Simulation summary

the reaction Rh(EtCp)(chd)* + O* → Rh(cyclo[CH2CHCHCHCHCH])(EtCp)* + OH* on Rh(211) precovered with 7.9 O per nm² (1.78 nm² cell, chd: 1,3-cyclohexadiene) was studied in harmonic transition-state theory on optB88-vdW//rev-vdW-DF2 (remark: the same calculation in rev-vdW-DF2 missed its lab check on clean surfaces' barriers; the layer rearranges into a higher form than its reference, and a lower one may exist; an adsorbate's ring lies on the surface, and has nearly left its metal; the surface itself rearranges; the barrier may be too low, as DFT didn't follow the whole path; may be too fast, as any rise to the separated fragments isn't counted), where its lg(kf/s⁻¹) at 200 °C, site-normalised, unit coverages equals 8.7, its lg(kf/s⁻¹) at 300 °C, site-normalised, unit coverages equals 9.5 and its lg(kf/s⁻¹) at 400 °C, site-normalised, unit coverages equals 10.0. Within harmonic transition-state theory on RPBE//rev-vdW-DF2, the reaction Co(acac)2* → Co(CH3C(O)CHC(CH2)O)(acac)* + H* on Si-terminated CoSi2(111) precovered with 6.1 Co per nm² (1.49 nm² cell, acac: acetylacetonate) (remark: may be too fast, as any rise to the separated fragments isn't counted) is found to have a log10 of the forward rate coefficient in s⁻¹ at 200 °C of 4.4, a log10 of the forward rate coefficient in s⁻¹ at 300 °C of 5.7, a log10 of the forward rate coefficient in s⁻¹ at 400 °C of 6.6 and a log10 of the reactive sticking probability at 300 °C of -12.1. Within harmonic transition-state theory on r²SCAN+rVV10//rev-vdW-DF2, the reaction Mo(CH2CHCH2)Cp(CO)2* → Mo(CH2CHCH2)(CO)2* + (Cp)* on Mo(321) precovered with 10.8 NH per nm² (1.67 nm² of surface per periodic cell) (remark: the same calculation in rev-vdW-DF2 missed its lab check on clean surfaces' barriers; an adsorbed state may be short-lived; it may split as it lands; the path may rise further; only an estimate, as no saddle converged; may be too fast, as any rise to the separated fragments isn't counted) is found to have a log10 of the forward rate coefficient in s⁻¹ at 200 °C of -7.6, a log10 of the forward rate coefficient in s⁻¹ at 300 °C of -4.1 and a log10 of the forward rate coefficient in s⁻¹ at 400 °C of -1.6. Within harmonic transition-state theory on optB88-vdW//rev-vdW-DF2, Ru(dmbd)(CO)3(ads) → Ru(CO)3(ads) + dmbd(ads) on Ru(10-15) bearing 5.9 NH per square nanometre (1.69 nm² cell, dmbd: 2,3-dimethylbutadiene) (remark: the same calculation in rev-vdW-DF2 missed its lab check on clean surfaces' barriers; the layer rearranges into a higher form than its reference, and a lower one may exist; an adsorbed state may be short-lived; the search may have missed a lower arrangement of the layer; may be too fast, as any rise to the separated fragments isn't counted) is found to have a log10 of the forward rate coefficient in s⁻¹ at 200 °C of 6.2, a log10 of the forward rate coefficient in s⁻¹ at 300 °C of 7.5 and a log10 of the forward rate coefficient in s⁻¹ at 400 °C of 8.4. the reaction NiCp(NO)* → Ni(cyclo[CCHCHCHCH])(NO)* + H* on Ni/Si-terminated NiSi(111) precovered with 4.3 I per nm² (1.16 nm² of surface per periodic cell) was studied in harmonic transition-state theory on optB88-vdW//rev-vdW-DF2 (remark: the same calculation in rev-vdW-DF2 missed its lab check on clean surfaces' barriers; the layer rearranges into a higher form than its reference, and a lower one may exist; the barrier may be too high, as the path starts above the reactants' lowest state; may be too fast, as any rise to the separated fragments isn't counted), where its log10 of the forward rate coefficient in s⁻¹ at 200 °C equals -9.3, its log10 of the forward rate coefficient in s⁻¹ at 300 °C equals -5.5 and its log10 of the forward rate coefficient in s⁻¹ at 400 °C equals -2.8. Within harmonic transition-state theory on r²SCAN+rVV10//rev-vdW-DF2, Ni(tmeda)Cl2* + Si* -> Ni(tmeda)Cl* + SiCl* on the (111) surface of nickel (tmeda: tetramethylethylenediamine) (remark: the same calculation in rev-vdW-DF2 missed its lab check on barriers; the path may rise further; only an estimate, as no saddle converged) is found to have a lg(kf/s⁻¹) at 200 °C, site-normalised, unit coverages of 13.0, a lg(kf/s⁻¹) at 300 °C, site-normalised, unit coverages of 13.1, a lg(kf/s⁻¹) at 400 °C, site-normalised, unit coverages of 13.1 and a log10 of the site-normalized backward rate constant in s⁻¹ at unit coverages, 300 °C of 4.9. the reaction Al(iPr-amd)I* → Al(iPr-amd)* + I* on Al/Cu-terminated θ-CuAl2(101) (iPr-amd: N,N'-diisopropylacetamidinate) was studied in harmonic transition-state theory on RPBE//rev-vdW-DF2, where its log10 of the forward rate coefficient in s⁻¹ at 200 °C equals 13.0, its log10 of the forward rate coefficient in s⁻¹ at 300 °C equals 13.1, its log10 of the forward rate coefficient in s⁻¹ at 400 °C equals 13.1 and its log10 of the site-normalized backward rate constant in s⁻¹ at unit coverages, 300 °C equals 8.1. the reaction H2* + Cl* → HCl* + H* on Al-terminated Al3Ta(110) precovered with 8.6 Cl per nm² (1.4 nm² of surface per periodic cell) was studied in harmonic transition-state theory on optB88-vdW//rev-vdW-DF2 (remark: the same calculation in rev-vdW-DF2 missed its lab check on clean surfaces' barriers; the surface itself rearranges; an adsorbed state may be short-lived; the layer has a lower arrangement that the search missed; may include a further rebuilding of the surface), where its lg(kf/s⁻¹) at 200 °C, site-normalised, unit coverages equals -10.0, its lg(kf/s⁻¹) at 300 °C, site-normalised, unit coverages equals -6.7 and its lg(kf/s⁻¹) at 400 °C, site-normalised, unit coverages equals -4.4.